Calculated properties

[r2SCAN + one-dimensional multiphonon theory with HSE06 coupling] monoclinic HfO2 (P21/c, #14), C atom occupying an O lattice site neighboring a La atom occupying a Hf lattice site, O site type: 3 × Hf at mean 2.08 Å, spin polarization 1 μB at q = +2 and 2 μB at q = +1, metastable minimum used for q = +2 (remark: it has rearranged away from the named sites; one charge is never the lowest (negative U); from an extrapolated curve; other routes probably dominate; such values missed their lab check badly, and real capture can be far faster): direct multiphonon capture cross-section at 300 K (electron capture at charge +2) = 3.4e-18 cm²